Simulation summary

In2NCl in Pmn21 was studied in rev-vdW-DF2, where its calculated E_gap equals 0.81 eV.